Computed values

Q: What does PBEsol give for Cu2AlFeS4 (I-4) (remark: doubtful)?
A: The energy of mixing from CuAlS2 and CuFeS2 in the I-42d structure is 13.79 meV/atom.